First-principles data

Q: What does optB86b-vdW on r2SCAN geometries give for dissolved Re in Ru2Al3 (I4/mmm) (rich limits set by the pure elements or spontaneous vacancies, ignoring other compounds) (remark: the same calculation in r2SCAN missed its lab check)?
A: The equilibrium E$_{a}$ for Ru-vacancy-assisted diffusion from the ground-state site, Ru-rich is 6.14 eV, the equilibrium E$_{a}$ for Al-vacancy-assisted diffusion from the ground-state site, Ru-rich is 2.56 eV, the equilibrium E$_{a}$ for Ru-vacancy-assisted diffusion from the ground-state site, Al-rich is 3.35 eV and the equilibrium E$_{a}$ for Al-vacancy-assisted diffusion from the ground-state site, Al-rich is 5.34 eV.